CuAl2O4 (Fd-3m), Ag substituting for Cu, 1 in 4 by r2SCAN meta-GGA -> total magnetization of the cell 4 μB, highest spin moment of any atom 0.717 μB
chromium(III) nitride (I4/m, tetragonal), (110) surface plane, 15.9-Å-thick slab by SOGGA (remark: doubtful: it includes the strain energy of another functional's geometry) -> surface formation energy 1.48 J m⁻²
TiNbAl3Pt3 (Pmm2, orthorhombic) by PET-OMAD-S (machine-learned potential) -> formation energy per atom -0.65 eV/atom
Ba2TiFeO6 (Fm-3m, cubic), vanadium atom occupying a titanium lattice site, 1 out of 4 by r2SCAN meta-GGA -> a-axis lattice constant 7.941 Å, average distance from the dopant site to its 6 nearest neighbors 1.899 Å, volume change per atom -0.047 %
3R-CaGe2 (R-3m), (11-20) surface, 9.9 Å film by DFT-LDA -> calculated band-gap energy 0.00 eV
WMoGe2Si2 (Amm2, orthorhombic), V_{Mo}^× center, pure-element reservoirs, 36-atom supercell by MACE-MPA-0 (machine-learned potential) -> formation energy E_f 2.33 eV
ScIr2Ga4 (R-3m, rhombohedral) by PET-MAD-S 1.6 (machine-learned potential) -> bulk modulus 132 GPa
ScAgGa (Immm) by GGA-PBEsol -> bulk modulus 94 GPa
WGeAs (C2/m, monoclinic) by GGA-PBEsol -> formation energy per atom -0.09 eV/atom
Zr5In3 (P63/mcm, hexagonal), O_{i}^× center, supercell of 32 atoms by r2SCAN meta-GGA -> near-Fermi-level density of states (DOS, window half-width ≈ 0.4 eV) 0.892 states/eV per atom
AsOF (Cc, monoclinic), Ge_{As} center, 1 out of 12 by rVV10 (remark: doubtful: differences from other cells or methods may come from unequal k-meshes, smearings or other settings) -> highest spin moment of any atom 0.171 μB
YAlSi (I41md, tetragonal) by r2SCAN meta-GGA -> a-axis lattice constant 4.108 Å, c-axis lattice parameter 14.43 Å
TaNbW2S8 (P-6m2, hexagonal) by r2SCAN+D3(BJ) -> near-Fermi-level density of states (DOS, window half-width ≈ 0.4 eV) 0.346 states/eV per atom
CrHfCN (Cm, monoclinic), vanadium atom occupying a chromium lattice site, 1 out of 8 by GGA-PBEsol -> substitution energy -1.00 eV
LiSb3O4Cl2 (Amm2, orthorhombic), (110) surface plane, 5.6-Å-thick slab by HISS (remark: doubtful: the cell's symmetry or starting geometry may have kept it from a lower structure) -> calculated direct gap Eg,dir 3.549 eV
Au12Zn3Cu (Im-3m) by r2SCAN meta-GGA -> calculated band-gap energy 0.00 eV